DFT results

an O vacancy near the interface of amorphous La2O3 on amorphous SiO2, 1.2 Å into the amorphous SiO2 from interface 1, total charge 0, reaction: Si-Si + HF → Si-F + H-Si; DFT-r2SCAN (remark: one path at one site in one model; may include a change elsewhere in the stack; the products have a lower arrangement; not checked against measurements); energy of the final state relative to the neutral site alone and HF in the gas: -1.78 eV